First-principles data

Q: What does LDA give for PdZnIn4 (P4/mmm)?
A: The formation energy per atom is -0.2 eV per atom.

Q: What does TM give for WTiNb2O8 (Cm) (remark: doubtful: it includes the strain energy of another functional's geometry)?
A: The formation energy per atom is -2.5 eV per atom.

Q: What does HSE06 give for AuPbSeF (P4/nmm) (remark: doubtful: it includes the strain energy of another functional's geometry)?
A: The formation energy per atom is -1.0 eV per atom.

Task: estimate the r2SCAN result for Ba2TlNbO6 (I4/m).
Answer: formation energy per atom -2.7 eV per atom

Task: estimate the WC result for LaYSc2O6 (P4/mmm) (remark: doubtful: it includes the strain energy of another functional's geometry).
Answer: formation energy per atom -3.3 eV per atom

Task: estimate the PET-OMat-S (machine-learned potential) result for Cs4Hg4Tl4BiSb3 (R3m).
Answer: formation energy per atom -0.2 eV per atom

Q: What does vdW-DF2 give for MnPSiO (Pmc21) (remark: doubtful: it includes the strain energy of another functional's geometry)?
A: The formation energy per atom is -0.9 eV per atom.

Task: estimate the PBEsol result for TiPdSi (P4/nmm).
Answer: formation energy per atom -0.5 eV per atom